* CsHoSiS4 in P212121: r2SCAN and r2SCAN+rVV10 highest linear electro-optical (Pockels) coefficient 0.70 pm/V, maximum n³r 6.07 pm/V, highest n³r normalized by the relative permittivity in the field direction 0.65 pm/V
* CoAsS in Pmn2_1, CB electrons: HSE06 with spin–orbit coupling (S²σ/τ)_max at room temperature subject to abs(S) ≥ 100 μV/K 7.5 ×10¹⁰ W/(m K² s)